crystal	case	theory	remark	vacancy-assisted diffusion activation energy measured from the Pd self-diffusion value (difference of migration barriers, less the binding to the vacancy) [eV]
Au substituting for Pd in amorphous Pd78Cu6Si16	avg. over sites	PBEsol on r2SCAN geometries	the same calculation in r2SCAN missed its lab check; a learned potential made the glass; some hops end in hardly any well; sites were chosen for an easy hop of the host's atom	-0.19